* Li4CaZn2 (space group R-3m, rhombohedral): r²SCAN compression modulus 25 GPa
* Ca3IrSi3 (space group Cmcm, orthorhombic): r²SCAN mean imaginary relative permittivity ε″ due to interband transitions in the 800–2500 nm range 14.5, spectrally averaged (700–1350 nm) volume-normalised absorption of a small nanosphere in water 5.8 μm² per μm³, spectrally averaged (400–700 nm) volume-normalised absorption of a small nanosphere in water 17.4 μm² per μm³
* AgAuTe4 (space group P2/c): r²SCAN+rVV10 formation energy from the elements -0.1 eV atom⁻¹
* huntite-type yttrium gallium borate(31-42) slab: r²SCAN surface energy σ 1.2 J m-2
* ordered Mg0.25Zn0.75Se (space group P-43m, cubic): HSE largest eigenvalue of the κl tensor at room temperature (HSE06 + BTE) 13.05 W/m·K
* Cu2NiSiO5 (space group C2/m, monoclinic): r²SCAN+U with the gap of HSE06, with independent particles k (film, λ = 248 nm) 0.38, thin-film refractive index (n) at λ = 248 nm 1.91
* PrZnSbO (space group P4/nmm, tetragonal): Boltzmann equation in r²SCAN+rVV10 wave-like tunneling fraction of the lattice thermal conductivity at room temperature from the Boltzmann transport equation with r2SCAN 3.20 %, κph anisotropy ratio (max/min, 300 K, r2SCAN-BTE) 2.21, smallest eigenvalue of the κL tensor at room temperature (r2SCAN-BTE) 2.14 W/m·K, mean phonon Γ/ω at room temperature (r2SCAN BTE) 2.19 %, isotropically averaged lattice contribution to the thermal conductivity at room temperature (vdW-corrected r2SCAN) 3.9 W/m·K
* PuIr3B2 (space group P6/mmm): r²SCAN shear elastic modulus 145 GPa, Young's modulus 368 GPa
* CaI2 (calcium diiodide) (space group P-3m1, trigonal): r²SCAN with the gap of HSE06, with independent particles highest principal refractive index n_max (1310 nm) 1.98
* Bi2Sn2Te5 (space group P-3m1, trigonal): HSE computed direct band gap 0.83 eV, calculated density 6.88 g/cc, formation energy ΔEcp relative to the most competing phases 3 meV per atom
* BiS2 (bismuth disulfide) (space group C2/m, monoclinic): r²SCAN's bands fitted to HSE06's (with spin-orbit coupling) Eg used (HSE06+SOC) 1.23 eV
* PaNi3 (space group P6_3/mmc, hexagonal): r²SCAN calculated density 11.92 g/cc, formation energy ΔEcp relative to the most competing phases 25 meV per atom, crystal binding energy relative to isolated atoms 5.45 eV atom⁻¹, electronic density of states at the Fermi level N(EF) 0.39 per eV per atom